DFT results

1. tetragonal InLiO (P4/mmm), (110) slab, 4.1 Å thick film: DFT (LDA) E_surf 0.68 J/m2
2. trigonal Cd3Zn3S4Se2 (P3m1), neutral Zn vacancy (next to 1 S and 3 Se), 36-atom simulation cell: DFT-PBE average nearest-neighbor outward relaxation at the defect site -0.039 Å, largest displacement of a host atom 0.126 Å